- tetragonal Ce2RhIn8 [P4/mmm]: GGA-PBE shear modulus G 37.8 GPa, Young's modulus 94 GPa
- cubic ScNbTc4 [F-43m]: r²SCAN shear modulus G 38 GPa, Young's modulus 108 GPa
- cubic RhSb3 [Im-3]: r²SCAN+rVV10 shear modulus G 61 GPa, Young's modulus 152 GPa
- monoclinic ErMoB3 [P21/m]: GGA-PBE shear modulus G 134.7 GPa, Young's modulus 325 GPa
- hexagonal Rb2ThF6 [P-62m]: r²SCAN shear modulus G 20 GPa, Young's modulus 54 GPa
- orthorhombic Ti3WB6 [Amm2]: r²SCAN shear modulus G 253.9 GPa, Young's modulus 583 GPa
- cubic FeNiAl2 [Fm-3m]: r²SCAN shear modulus G 105.6 GPa, Young's modulus 256 GPa
- cubic NaTh7 [Fm-3m]: r²SCAN+rVV10 shear modulus G 34 GPa, Young's modulus 85 GPa
- monoclinic Sc3AsS3 [Pc]: r²SCAN shear modulus G 46 GPa, Young's modulus 113 GPa
- orthorhombic RbHgScF6 [Amm2]: r²SCAN+rVV10 shear modulus G 12 GPa, Young's modulus 32 GPa
- tetragonal ZrCuSi2 [P4/nmm]: r²SCAN shear modulus G 92.7 GPa, Young's modulus 227 GPa
- TmIrPtB [P3212]: GGA-PBE shear modulus G 45 GPa, Young's modulus 123 GPa
- trigonal MgGe2N2 [P-3m1]: r²SCAN+rVV10 shear modulus G 45.2 GPa, Young's modulus 107 GPa
- cubic Ti6OsPt [Pm-3]: GGA-PBE shear modulus G 9 GPa, Young's modulus 26 GPa
- Ta2FePtSn2 [R3m]: r²SCAN shear modulus G 81 GPa, Young's modulus 212 GPa
- hexagonal LaCuSi [P63/mmc]: r²SCAN shear modulus G 48 GPa, Young's modulus 122 GPa
- rhombohedral VMoC2 [R-3m]: r²SCAN shear modulus G 207 GPa, Young's modulus 515 GPa
- rhombohedral Ca2NBr [R-3m]: r²SCAN+rVV10 shear modulus G 42 GPa, Young's modulus 104 GPa
- rhombohedral SnSbAs2 [R-3m]: r²SCAN shear modulus G 32 GPa, Young's modulus 85 GPa
- rhombohedral LaGdN2 [R-3m]: r²SCAN shear modulus G 88 GPa, Young's modulus 220 GPa
- tetragonal Co2Ni4B3 [I4/mcm]: r²SCAN shear modulus G 124.2 GPa, Young's modulus 324 GPa
- Zr2Pd2Sn [P42/mnm]: r²SCAN shear modulus G 54 GPa, Young's modulus 143 GPa
- monoclinic BeFe2(TeO3)4 [Cc]: r²SCAN+U shear modulus G 27.1 GPa, Young's modulus 64.5 GPa
- rhombohedral Y2U2S3 [R-3m]: r²SCAN shear modulus G 83 GPa, Young's modulus 204 GPa
- orthorhombic TiCuGe [Pnma]: GGA-PBE shear modulus G 58 GPa, Young's modulus 153 GPa
- cubic ZrCu4In [F-43m]: r²SCAN shear modulus G 43 GPa, Young's modulus 116 GPa
- RbGdO2 [R-3m]: GGA-PBE shear modulus G 43 GPa, Young's modulus 108 GPa
- D03 YMg3 [Fm-3m]: r²SCAN shear modulus G 30 GPa, Young's modulus 72 GPa
- cubic TlIrCl6 [F-43m]: r²SCAN shear modulus G 4 GPa, Young's modulus 12 GPa
- cubic VCo2Cu [Fm-3m]: r²SCAN shear modulus G 91 GPa, Young's modulus 235 GPa
- Ti5SnS4 [P-6m2], no spin: GGA-PBE shear modulus G 81 GPa, Young's modulus 201 GPa
- trigonal MgB2C2 [P-3m1]: GGA-PBE shear modulus G 172 GPa, Young's modulus 409 GPa